Simulation summary

We ran optB88-vdW//rev-vdW-DF2 on the reaction Mo(acac)3(g) + 3 BH3(g) → Mo(s) + 3 BH2OC(CH3)(CHC(CH3)(O))(g) + 3/2 H2(g) (acac: acetylacetonate) (remark: this method missed its lab check, putting depositions too far uphill) and found that its ΔE_rxn (electronic) is -4.42 eV, its Gibbs free energy of reaction at 200 °C and 1 bar partial pressure of each gas is -4.52 eV, its Gibbs free energy of reaction at 300 °C and 1 bar partial pressure of each gas is -4.56 eV and its Gibbs free energy of reaction at 400 °C and 1 bar partial pressure of each gas is -4.60 eV.
We ran rev-vdW-DF2 on SiH2Cl2* → SiH2Cl* + Cl* on Co/Si-terminated CoSi(100) with 1.9 Cp/nm² preadsorbed (1.56 nm² surface supercell) (remark: not checked against measurements) and found that its reaction energy for separately adsorbed reactants and products is -0.07 eV.